Calculated properties

Calculations on gaseous HfCp2(OH)2 (name: bis(cyclopentadienyl)dihydroxohafnium) with PBE0-D3(BJ)//ωB97X-D3(BJ) (remark: not checked against measurements) yield a VIE of 8.12 eV and an adiabatic ionization energy of 7.59 eV.
With ωB97M-V//ωB97X-D3(BJ), we obtain for gaseous MoOCl4 (name: tetrachlorooxomolybdenum) (remark: not checked against measurements) a VIE of 11.12 eV, an adiabatic ionization energy of 10.19 eV, an EA_vert of 4.35 eV, an electron affinity E(optimized neutral) − E(optimized anion) of 4.64 eV and a first VDE of the corresponding monoanion of 4.80 eV.
With r2SCAN-D4//ωB97X-D3(BJ), we obtain for gaseous CoH(CO)2 (name: dicarbonylhydridocobalt) (remark: not checked against measurements) a VIE of 8.76 eV, an adiabatic ionization energy of 7.79 eV and an EA_vert of 1.21 eV.
With r2SCAN-D4//ωB97X-D3(BJ), we obtain for gaseous AsOCl2 (name: dichlorooxoarsenic) (remark: not checked against measurements) a VIE of 10.59 eV, an adiabatic ionization energy of 9.67 eV, an EA_vert of 3.43 eV, an electron affinity E(optimized neutral) − E(optimized anion) of 4.08 eV and a first VDE of the corresponding monoanion of 4.40 eV.
Calculations on gaseous Cu(OH) (name: hydroxocopper) with ωB97M-V//ωB97X-D3(BJ) (remark: not checked against measurements) yield a VIE of 9.27 eV, an adiabatic ionization energy of 9.21 eV, an EA_vert of 0.85 eV, an electron affinity E(optimized neutral) − E(optimized anion) of 0.89 eV and a first VDE of the corresponding monoanion of 0.97 eV.
Calculations on gaseous NFCl2 (name: dichlorofluoroamine) with r2SCAN-D4//ωB97X-D3(BJ) (remark: this method's mean absolute error is over its lab check's limit) yield a VIE of 10.84 eV.
With CCSD(T)//ωB97X-D3(BJ), we obtain for gaseous WI (name: tungsten monoiodide) (remark: not checked against measurements; includes a large, rough spin-orbit shift) a VIE of 7.59 eV and an adiabatic ionization energy of 7.55 eV.
Calculations on gaseous Rh(MeCp) (name: (methylcyclopentadienyl)rhodium) with ωB97M-V//ωB97X-D3(BJ) (remark: not checked against measurements) yield a VIE of 6.48 eV, an adiabatic ionization energy of 6.30 eV, an EA_vert of 0.43 eV, an electron affinity E(optimized neutral) − E(optimized anion) of 0.50 eV and a first VDE of the corresponding monoanion of 0.51 eV.
With PBE0-D3(BJ)//ωB97X-D3(BJ), we obtain for gaseous SiI3 (name: triiodosilyl radical) (remark: not checked against measurements) a VIE of 8.02 eV, an EA_vert of 2.27 eV, an electron affinity E(optimized neutral) − E(optimized anion) of 3.12 eV and a first VDE of the corresponding monoanion of 3.56 eV.
With B2GP-PLYP-D3(BJ)//ωB97X-D3(BJ), we obtain for gaseous ZrPhCl3 (name: trichloro(phenyl)zirconium) (remark: not checked against measurements) a VIE of 9.51 eV, an adiabatic ionization energy of 8.86 eV, an EA_vert of 0.92 eV, an electron affinity E(optimized neutral) − E(optimized anion) of 1.30 eV and a first VDE of the corresponding monoanion of 1.71 eV.
With CCSD(T)//ωB97X-D3(BJ), we obtain for gaseous SeCl(OiPr) (name: chloro(isopropoxo)selenium) (remark: not checked against measurements) a VIE of 8.81 eV, an EA_vert of 0.04 eV, an electron affinity E(optimized neutral) − E(optimized anion) of 1.65 eV and a first VDE of the corresponding monoanion of 3.49 eV.
With r2SCAN-D4//ωB97X-D3(BJ), we obtain for gaseous Co(CO)(NO)(SMe2) (name: carbonyl(dimethyl sulfide)(nitrosyl)cobalt) (remark: not checked against measurements) a VIE of 6.96 eV, an adiabatic ionization energy of 6.93 eV and an electron affinity E(optimized neutral) − E(optimized anion) of 0.79 eV.
With r2SCAN-D4//ωB97X-D3(BJ), we obtain for gaseous SiMe2(SMe) (name: (methanethiolato)dimethylsilicon) (remark: not checked against measurements) a VIE of 7.11 eV, an adiabatic ionization energy of 6.10 eV, an EA_vert of 0.45 eV, an electron affinity E(optimized neutral) − E(optimized anion) of 1.11 eV and a first VDE of the corresponding monoanion of 1.82 eV.
With r2SCAN-D4//ωB97X-D3(BJ), we obtain for gaseous MoCpBr (name: bromo(cyclopentadienyl)molybdenum) (remark: not checked against measurements) a VIE of 6.61 eV, an adiabatic ionization energy of 6.42 eV, an EA_vert of 0.75 eV, an electron affinity E(optimized neutral) − E(optimized anion) of 0.81 eV and a first VDE of the corresponding monoanion of 0.79 eV.
Calculations on gaseous SrMe2 (name: dimethylstrontium) with r2SCAN-D4//ωB97X-D3(BJ) (remark: not checked against measurements) yield a VIE of 6.59 eV, an adiabatic ionization energy of 6.40 eV, an EA_vert of 0.65 eV, an electron affinity E(optimized neutral) − E(optimized anion) of 0.73 eV and a first VDE of the corresponding monoanion of 0.73 eV.
Calculations on gaseous PH2Me (name: methylphosphine) with r2SCAN-D4//ωB97X-D3(BJ) (remark: this method's mean absolute error is over its lab check's limit) yield a VIE of 9.46 eV.
With ωB97M-V//ωB97X-D3(BJ), we obtain for gaseous RhF (name: rhodium monofluoride) (remark: not checked against measurements) a VIE of 9.29 eV, an adiabatic ionization energy of 9.17 eV and an EA_vert of 0.97 eV.
With PBE0-D3(BJ)//ωB97X-D3(BJ), we obtain for gaseous Ga(SiH3)2 (name: bis(silyl)gallium) (remark: not checked against measurements) a VIE of 7.12 eV, an adiabatic ionization energy of 6.24 eV, an EA_vert of 1.09 eV, an electron affinity E(optimized neutral) − E(optimized anion) of 1.85 eV and a first VDE of the corresponding monoanion of 2.43 eV.
Calculations on gaseous Al2Me6 (name: trimethylaluminium dimer) with B2GP-PLYP-D3(BJ)//ωB97X-D3(BJ) yield a VIE of 9.56 eV and an adiabatic ionization energy of 8.39 eV.
Calculations on gaseous BF2(NH3) (name: amminedifluoroboron) with r2SCAN-D4//ωB97X-D3(BJ) (remark: not checked against measurements) yield a VIE of 7.19 eV, an adiabatic electron affinity (AEA) with the anion as a loose complex of fragments of 0.36 eV and a vertical detachment energy of the anion (weakly bound fragments) of 1.63 eV.
Calculations on gaseous ZrCl4(NH3) (name: amminetetrachlorozirconium) with PBE0-D3(BJ)//ωB97X-D3(BJ) (remark: not checked against measurements) yield a VIE of 10.69 eV, an adiabatic ionization energy of 9.81 eV, an EA_vert of 0.75 eV, an electron affinity E(optimized neutral) − E(optimized anion) of 1.23 eV and a first VDE of the corresponding monoanion of 1.71 eV.
With ωB97M-V//ωB97X-D3(BJ), we obtain for gaseous NH3 (name: ammonia) a VIE of 10.88 eV and an adiabatic ionization energy of 10.12 eV.
With B2GP-PLYP-D3(BJ)//ωB97X-D3(BJ), we obtain for gaseous BrNO (name: nitrosyl bromide) (remark: not checked against measurements) a VIE of 10.56 eV, an adiabatic ionization energy of 9.87 eV, an EA_vert of 1.36 eV and an adiabatic electron affinity (AEA) with the anion as a loose complex of fragments of 2.33 eV.
With B2GP-PLYP-D3(BJ)//ωB97X-D3(BJ), we obtain for gaseous CrO(OH) (name: hydroxooxochromium) (remark: not checked against measurements; the double hybrid and the other functionals disagree) a VIE of 9.70 eV.